DFT results

Compound & Case & Functional & Remark & Decadic logarithm of the uptake rate on bare Si normalized to that on dried SiO$_{2}$ (lower limit, 500 °C) \\
\hline
bare Si(100), with buckled dimers (p(2×2)) versus dried amorphous SiO2, with strained, exposed Si and 1.4 free OH per nm² & initial uptake of SiCl4 with no inhibitor, precursor gas at 10 Pa & transition-state theory on r²SCAN+rVV10 (no better than guessing on published processes) & this method missed its lab check on sticking probabilities; first steps on ideal surfaces, not a film's selectivity; one patch of a glass that a learned potential made; the limits are for a further step that takes 1 s or no time; the slab has a lower form; this approach missed its lab check on selectivity; uptake on bare Si may be too low & 1.7 \\